Calculated properties

Q: What does PBEsol give for cubic rhenium ditelluride [Pa-3, No. 205]?
A: The DOS near EF (about ±0.4 eV) is 1.023 states/eV per atom.

Task: estimate the GFN1-xTB (tight binding) result for GaB4N2P3 [R3m].
Answer: DOS near EF (about ±0.2 eV) 0.129 states/eV per atom

Task: estimate the PET-OMAD-S (machine-learned potential) result for WAs [Cmcm] (+3% biaxial strain in the (001) plane).
Answer: E(ε) − E(0) 20.23 meV per atom and average in-plane stress (tensile positive) 4.678 GPa

Q: What does OFR2 give for trigonal Zn2In2Pb3P4 [P-3m1, No. 164] (cell parameters taken from Pb3Ag2Zn2P4)?
A: The DOS near EF (about ±0.4 eV) is 0.235 states/eV per atom.

Q: What does MACE-MPA-0 (machine-learned potential) give for monoclinic V4Hf3N7 [C2/m, No. 12]?
A: The incompressibility is 214 GPa.

Q: What does r2SCAN give for tetragonal CoVBaP2 [I-4m2, No. 119]?
A: The DOS near EF (about ±0.2 eV) is 0.567 states/eV per atom, the spin polarisation of the electronic states near the Fermi level is -37.60 % and the maximum spin magnetic moment on a single atom is 1.336 μ_B.

Task: estimate the r2SCAN result for orthorhombic Pb2SrSe3 [Immm, No. 71].
Answer: electron effective mass 0.22 m0

Q: What does LDA give for GdAuOSe [P4/nmm]?
A: The magnetic moment per atom is 1.75 Bohr magnetons per atom.